Calculated properties

HSE06 run on FeCu₂Al₄ in #139, Al-site Ga (GaAl), substituted fraction x = 1/20 finished: mean density of states in a window of roughly ±0.4 eV centred on E_F = 0.343 states/eV per atom
vdW-DF-C09 run on Ti₄Nb₂CN₅ in #12, N-site Cl (ClN) (site 3 of 3), substituted fraction x = 1/15 finished: mean density of states in a window of roughly ±0.4 eV centred on E_F = 0.414 states/eV per atom
LDA run on thallium(I) periodate (TlIO₄) in #88, (001) surface plane, thickness t = 12.6 Å (remark: doubtful: it includes the strain energy of another functional's geometry) finished: surface energy γ = 0.35 J m⁻²
r2SCAN+SOC run on La₃Pd in #63, (110) surface plane, thickness t = 7.3 Å finished: mean density of states in a window of roughly ±0.4 eV centred on E_F = 1.401 states/eV per atom
PBEsol run on La₂Rh₄AuAs₃ in #115 (remark: doubtful: the average over energy may be far from the value at the Fermi level itself, and can even change the other way) finished: mean density of states in a window of roughly ±0.4 eV centred on E_F = 0.591 states/eV per atom
PET-OMat-S (machine-learned potential) run on Mg3ZnIn in C2/m, (110) surface, 8.1 Å film finished: surface energy γ = 0.61 J m⁻²
DD-r2SCANH run on Li₂TlI₃ in #115, neutral vacant Tl site (VTl), 48 atoms per supercell (remark: doubtful: the k-mesh, or the interpolation on it, may be too coarse) finished: calculated largest energy gap near the Fermi level = 3.949 eV
r2SCAN run on PdPtCu2O4 in P2/m finished: mean density of states in a window of roughly ±0.4 eV centred on E_F = 0.755 states/eV per atom, energy of mixing ΔE_mix (reference states: PtCuO₂ and PdCuO₂, both in space group R3̄m) = -2.744 meV atom⁻¹